Computed values

orthorhombic Li2CoBr2Cl2 (Cmmm, no. 65), bands: pbesol
functional: constrained RPA (on PBEsol's bands without spin)
repulsion U in the frontier d bands by constrained RPA: 4.2 eV
Hund's coupling J in the frontier d bands by constrained RPA: 0.51 eV
ratio U/W of the frontier d bands by constrained RPA: 2.64
ratio of the cost of moving an electron between two ions to its orbitals' spread by hopping: 7.72